Computed values

Calculations on the point defect V_As× in Cu3K2RbAs2 (space group No. 166) (32 atoms per supercell) with r2SCAN meta-GGA yield a mean outward relaxation of the nearest neighbours around the defect of 0.023 Å and a largest host-atom relaxation distance of 0.441 Å.
Calculations on CrLaP2O8 (space group No. 147) with TASK yield a largest local magnetic moment (spin contribution) of 3.019 μB.
Calculations on the (001) surface of δ-elemental chromium (thickness t = 10.7 Å) with vdW-DF3-opt2 (remark: doubtful: it includes the strain energy of another functional's geometry) yield an E_surf of 3.8 J/m2. As measured, Cr (Im-3m) has a mean surface energy of 2.3 J/m² (solid-vapor, at the melting point).
With GGA-PBEsol, we obtain for Cu5O8 (space group No. 216) an elastic tensor component C44 of 53.83 GPa, a largest local magnetic moment (spin contribution) of 0.528 μB, a Poisson's ratio (Voigt–Reuss–Hill average) of 0.373, a polycrystalline longitudinal elastic wave velocity vl of 5.605 km/s, a polycrystalline shear wave velocity of 2.518 km/s and an elastic Debye temperature θD of 386.9 K.
With r2SCAN meta-GGA, we obtain for the point defect Au_Cu (site 2 of 4) in GaCu6Mn (space group No. 38) (1 out of 24) a lattice parameter along the a axis of 4.265 Å, a lattice parameter b of 5.189 Å, a unit cell dimension c of 9.006 Å, an average bond length at the dopant site (12 nearest neighbors) of 2.658 Å and an atomic volume change ΔΩ/Ω0 of 1.825 %.
Calculations on Cu2DySi2 (space group No. 139) with PBEsol+SOC yield a DOS near EF (about ±0.2 eV) of 1.560 states/eV per atom, a largest local magnetic moment (spin contribution) of 4.570 μB and a magnitude of the largest atomic orbital magnetic moment of 3.087 μB. Experiment gives it an ordered moment of 8.3 μB (for Dy).
With GGA-PBEsol, we obtain for the point defect Si_N (next to 1 Al and 3 Ga) in AlGa3N4 (space group No. 25) (1 out of 16) a substitution energy E_sub of 5.9 eV.
Calculations on the point defect Rb_Ba (site 1 of 2) in TaGaBa4O8 (space group No. 65) (Rb doping level: 25%) with GGA-PBEsol yield a calculated maximum bandgap in the neighbourhood of the Fermi energy of 3.711 eV and a calculated E_LUMO − E_HOMO of 0.000 eV.
Calculations on Sn substituting for Sb in ScSbO4 (space group I41md) (1 in 4) with mBJ yield a total spin magnetic moment of the cell of 1 μB and a largest local magnetic moment (spin contribution) of 0.397 μB.
With HSE06 hybrid DFT, we obtain for the point defect Sb_Ti in TiAgScS4 (space group No. 74) (1 out of 4) (remark: doubtful: it includes the strain energy of another functional's geometry) a substitution energy E_sub of 3.9 eV.
With r2SCAN+rVV10, we obtain for Ni4Co2La3 (space group No. 12) a DOS near EF (about ±0.2 eV) of 0.798 states/eV per atom.
With DFT-LDA, we obtain for cobalt digermanide (space group No. 140) (remark: doubtful: it includes the strain energy of another functional's geometry) a formation enthalpy of -0.2 eV/atom.
Calculations on the (010) surface of Ni2PtCo3Fe4 (space group No. 38) (thickness t = 5.4 Å) with HSE06 hybrid DFT (remark: doubtful) yield a DOS near EF (about ±0.2 eV) of 0.261 states/eV per atom and a degree of spin polarisation around EF of -20.83 %.
With PET-OMat-S (machine-learned potential), we obtain for the point defect Bi_Ag in AgTi2 (space group No. 139) (1 out of 9) a substitution energy E_sub of 0.0 eV.
With r2SCAN+D3(BJ)-ATM, we obtain for the (11-20) surface of Nb2TiZrN4 (space group No. 156) (thickness t = 6.0 Å) an E_surf of 2.9 J/m2.
With PET-OMat-S (machine-learned potential), we obtain for the (010) surface of SnRuCe (space group No. 12) (thickness t = 9.5 Å) an E_surf of 1.0 J/m2.
With vdW-DF, we obtain for the point defect V_La× in InZn3Pd4La2 (space group No. 115) (30 atoms per supercell) a DOS near EF (about ±0.4 eV) of 0.560 states/eV per atom.
With MACE-MPA-0 (machine-learned potential), we obtain for the (0001) surface of C40 NbSi2 (space group P6222) (13.1 Å film) an E_surf of 2.0 J/m2.
Calculations on Ga5P2As2Sb (space group No. 5) with HSE06 hybrid DFT yield a calculated maximum bandgap in the neighbourhood of the Fermi energy of 1.676 eV and a calculated E_LUMO − E_HOMO of 1.676 eV.
With MS-B86bl, we obtain for the point defect V_Mg× in Pt5Mg2Sb (space group No. 55) (32 atoms per supercell) a DOS near EF (about ±0.4 eV) of 0.319 states/eV per atom.
With r2SCAN+D4, we obtain for the (010) surface of potassium hexafluoroarsenate(V) (space group No. 12) (thickness t = 15.4 Å) an ionization potential (IP) of 10.0 eV.
With AM05, we obtain for the point defect O_N (site 5 of 7) in Ga6In2N7Sb (space group No. 6) (1 out of 14) a DOS near EF (about ±0.4 eV) of 0.097 states/eV per atom.
Calculations on the (100) surface of NiCaCN (space group No. 129) (thickness t = 8.6 Å) with GGA-PBEsol yield an E_surf of 1.6 J/m2.
Calculations on Ta substituting for Cu in PtCu3 (space group Pm-3m) (1 in 24) with SOGGA11 yield a DOS near EF (about ±0.4 eV) of 0.359 states/eV per atom.
Calculations on Al4CuNi2 (space group No. 160) with r2SCAN meta-GGA yield a formation enthalpy of -0.2 eV/atom.
Calculations on the point defect W_Mo× in MoWNb2 (space group No. 123) (32 atoms per supercell) with HISS yield a DOS near EF (about ±0.4 eV) of 0.636 states/eV per atom.
With r2SCAN meta-GGA, we obtain for the point defect V_Pt× (9-fold site) in Pt3YP (space group No. 6) (30 atoms per supercell) a largest host-atom relaxation distance of 0.174 Å.
With HSE06 hybrid DFT, we obtain for InCuSi2O6 (space group No. 146) (remark: doubtful) a calculated maximum bandgap in the neighbourhood of the Fermi energy of 2.113 eV.
With HSE06 hybrid DFT, we obtain for the (100) surface of zinc tantalate (space group No. 44) (thickness t = 5.6 Å) an electron affinity of 2.5 eV.
Calculations on NaPoSe2 (space group No. 141) with GGA-PBEsol yield an atomic volume of 27 Å^3/atom.
With HSE12, we obtain for the point defect V_Se× (next to 2 Cd, 1 Mg and 1 Zn) in Zn2Cd3Mg3Se8 (space group No. 81) (32 atoms per supercell) a calculated maximum bandgap in the neighbourhood of the Fermi energy of 2.509 eV and a calculated E_LUMO − E_HOMO of 2.509 eV.
Calculations on ZnRh6Ir (space group No. 123) with GGA-PBEsol yield a DOS near EF (about ±0.4 eV) of 1.046 states/eV per atom.